Computed values

Compound; Symmetry; System; Method; Remark; Result
Ru₅Cr(010) surface; Cm; 8.0 Å thick; DFT (PBEsol); -; density of states N(E) averaged over approximately EF ± 0.2 eV 1.219 states/eV per atom
AlZnAgSc(110) surface; F4̄3m; 9.1 Å thick; r2SCAN meta-GGA; -; work function 4.23 eV
PdBaSb₂; P2₁/m; neutral interstitial B (Bᵢ), 32 atoms per supercell; HSE06 hybrid DFT; -; density of states N(E) averaged over approximately EF ± 0.4 eV 0.321 states/eV per atom
alpha-tungsten diphosphide; -; -; HSE06 hybrid DFT; -; density of states N(E) averaged over approximately EF ± 0.4 eV 0.203 states/eV per atom
ZrHfCN(100) surface; I4̄m2; 11.5 Å thick; DFT (PBEsol); -; work function 2.94 eV
1T-vanadium(IV) sulfide; -; -; TM; -; theoretical band gap Eg 0.00 eV
AgLiC₂(112̄0) surface; P6̄m2; 3.8 Å thick; HISS; -; theoretical band gap Eg 4.20 eV
Zn₃Cd₂S₃Se₂; R3m; Al dopant on a Cd site (Al_Cd) (next to 4 S), doped with 25% aluminum; HSE06 hybrid DFT; -; theoretical occupied-unoccupied gap 0.000 eV
AuPtCa₄(101) surface; P4/mmm; 12.1 Å thick; HSE06 hybrid DFT; doubtful: it includes the strain energy of another functional's geometry; specific surface energy 0.43 J m⁻²
PtTi₆Ge₂; P6̄2m; neutral Ti vacancy (V_Ti) (13-fold site), 27-atom supercell, elemental reference states; r²SCAN+SOC; doubtful: it includes the strain energy of another functional's geometry; energy of formation 3.11 eV
CoSi₄; P3₁21; Ir dopant on a Co site (Ir_Co), site fraction 1/6; r²SCAN+rVV10; -; density of states N(E) averaged over approximately EF ± 0.4 eV 0.207 states/eV per atom
CuBa₂O₂F₂; I4/mmm; neutral Ba vacancy (V_Ba), 35-atom supercell, elemental reference states; HSE06 hybrid DFT; doubtful: it includes the strain energy of another functional's geometry; energy of formation 6.41 eV
Rb₂PoBr₆; I4/m; Se dopant on a Br site (Se_Br) (3-fold site), site fraction 1/24; r²SCAN+D3(BJ)-ATM; -; theoretical occupied-unoccupied gap 0.983 eV
Hf₂S₃Te; C2/m; 2D form, 1 ML; HISS+SOC; doubtful: this k-mesh is coarse for a metal; CBM depth below vacuum 4.84 eV
AlGa₂In₃As₆; Pmm2; Zn dopant on a Ga site (Zn_Ga), site fraction 1/4; DFT (PBEsol); -; theoretical occupied-unoccupied gap 0.000 eV
Sc4CSn2; I4/mmm; (001) surface, 7.4 Å film; r²SCAN+D3(BJ)-ATM; -; ionization energy 3.89 eV